Simulation summary

ZrSn₃SSe₇ in P1, tellurium at the selenium position (site 1 of 7), 1 in 14 | MACE-MPA-0+D3(BJ) (machine-learned potential) | ΔE_sub: 0.60 eV
NiCu2Al3 in P4/mmm, Co substituting for Cu, 1 in 8 | PBEsol | ΔE_sub: -1.09 eV
Ru2CoNi2Al5 in P4/mmm, Ir substituting for Ru, 1 in 8 | r2SCAN (remark: doubtful) | ΔE_sub: -0.83 eV
TiNb₃CN₃ in Pm3̄m, phosphorus at the carbon position, 1 in 4 | AM05 (remark: doubtful: it includes the strain energy of another functional's geometry) | ΔE_sub: 2.18 eV
MoSi2-type Ti₂Pd, tungsten at the palladium position, 1 in 9 | PBEsol (remark: doubtful) | ΔE_sub: 1.42 eV
ZrTa₂N in P4/nmm, oxygen at the nitrogen position, 1 in 8 | OFR2 (remark: doubtful: it includes the strain energy of another functional's geometry) | ΔE_sub: -1.06 eV
Hf₄RuRh₃ in I4/mmm, tantalum at the hafnium position, 1 in 16 | MACE-MPA-0 (machine-learned potential) | ΔE_sub: 1.25 eV
Pb₂Ti₃O₈ in P1̄, gallium at the lead position, 1 in 4 | vdW-DF-cx (remark: doubtful: it includes the strain energy of another functional's geometry) | ΔE_sub: 0.45 eV
CuAl2-type AgIn₂, nickel at the silver position, 1 in 8 | BEEF-vdW | ΔE_sub: -0.03 eV
MgPt₅As in P4/mmm, silicon at the arsenic position, 1 in 4 | vdW-DF (remark: doubtful: it includes the strain energy of another functional's geometry) | ΔE_sub: -1.37 eV
Rb2CaZnF6 in Fm-3m, Br substituting for F, 1 in 24 | vdW-DF3-opt1 | ΔE_sub: 3.41 eV
chalcopyrite AgInSe₂, silicon at the indium position, 1 in 10 | PBEsol (remark: doubtful) | ΔE_sub: 1.19 eV
V3Mo2Pd in P4/mmm, Nb substituting for V (next to 4 Mo, 4 Pd and 6 V), 1 in 12 | r2SCAN | ΔE_sub: 0.02 eV
MgHf2Ni9 in C2/m, Fe substituting for Ni (site 2 of 3), 1 in 27 | r2SCAN (remark: doubtful: it includes the strain energy of another functional's geometry) | ΔE_sub: -0.08 eV
monoclinic Ga2S3 in Cc, Ta substituting for Ga (site 2 of 2), 1 in 12 | PET-OMat-S (machine-learned potential) | ΔE_sub: 1.35 eV
In₃Te₄ in R3̄m, titanium at the indium position (site 2 of 2), 1 in 12 | PET-OMAD-S (machine-learned potential) (remark: doubtful: it includes the strain energy of another functional's geometry) | ΔE_sub: -0.75 eV
delafossite YCuO2 in R-3m, Li substituting for Cu, 1 in 13 | vdW-DF3-opt1 (remark: doubtful: it includes the strain energy of another functional's geometry) | ΔE_sub: -2.09 eV
Mg₆Rh₂Pt in P3̄m1, nickel at the rhodium position, 1 in 8 | HSE06 | ΔE_sub: 1.40 eV
Hf2S3Se in P3m1, Cl substituting for S (site 1 of 3), 1 in 12 | PET-OMat-S+D3(BJ) (machine-learned potential) | ΔE_sub: -0.28 eV
Ga7P3As4 in Imm2, Be substituting for Ga (site 4 of 7), 1 in 14 | PET-OMat-S (machine-learned potential) | ΔE_sub: 0.57 eV
Ta₄NbCN₄ in P3m1, molybdenum at the niobium position, 1 in 4 | MS-B86bl (remark: doubtful: it includes the strain energy of another functional's geometry) | ΔE_sub: 0.46 eV
2H-WTe₂ in P6₃/mmc, tin at the tellurium position, 1 in 16 | TM (remark: doubtful: it includes the strain energy of another functional's geometry) | ΔE_sub: 2.09 eV
Y₄N₃ in Pm3̄m, carbon at the nitrogen position, 1 in 24 | BLYP (remark: doubtful: it includes the strain energy of another functional's geometry) | ΔE_sub: 2.66 eV
M-type GdTaO₄ in C2/c, titanium at the tantalum position, 1 in 4 | PET-OMat-S (machine-learned potential) | ΔE_sub: 1.52 eV